DFT results

Formula	Functional	Remark	Activation barrier with respect to the separately adsorbed reactants [eV]
the reaction (EtCp)* + O* → cyclo[C(CH2CH3)CCHCHCH]* + OH* on Ru(10-15)	r2SCAN+rVV10//rev-vdW-DF2	the same calculation in rev-vdW-DF2 missed its lab check	1.61
*(CH3)3CN + *O → *CH3C(CH2)(CH3)N + *OH on Mo(321)	rev-vdW-DF2	this method missed its lab check	1.35